First-principles data

According to PW91, InCu3O2 (space group R-3m) has a density of states within about 0.2 eV of the Fermi level of 0.049 states/eV per atom.